Simulation summary

[r²SCAN ΔSCF on r²SCAN+rVV10 geometries] bare RuAl(110), surface Ru atom (bonded to 6 Al and 4 Ru, and to C of the adsorbate; level with the adsorbate-free surface's top heavy atom) beside reacted hexafluorobutadiene (split into 3 × F (on Al and Ru) and C4F3 (on Al and Ru)), coverage 1.00 per nm² (remark: its lab check passed, but had no case like this; other products may be lower): core-level Ru 3d5/2 binding-energy shift (relative to the substrate's own line) = 0.54 eV, initial-state part of the Ru 3d5/2 shift (relative to the substrate's own line) = 0.49 eV, final-state (screening) part of the Ru 3d5/2 shift (relative to the substrate's own line) = 0.05 eV